{"formula": "2H-aluminum nitride", "case": "iridium on the aluminum site, charge -2, spin 1, about C3v symmetry, nucleus: Al with 4 N at 1.84 to 1.92 Å, 2.76 Å from the atom with the most spin, mean of 3 alike", "xc": "DD-PBE0 on HSE06 geometries", "quadrupole coupling constant CQ(²⁷Al) [MHz]": -4.70, "net spin within the atom's Voronoi cell [electrons]": 0.017}
{"formula": "alpha-alumina", "sg": "R-3c, no. 167", "case": "technetium on the aluminum site, charge 0, spin 1, about C1 symmetry, nucleus: Al with 6 O at 1.83 to 1.98 Å, 3.27 Å from the atom with the most spin", "xc": "HSE06", "quadrupole coupling constant CQ(²⁷Al) [MHz]": 2.40, "electric field gradient asymmetry parameter": 0.85, "net spin within the atom's Voronoi cell [electrons]": 0.004, "atomic s spin population ρs (PAW sphere) [electrons]": 0.002, "p-orbital spin population in the atom's PAW sphere [electrons]": 0.002, "d-projected spin magnetization within the atom's PAW sphere [electrons]": 0.001}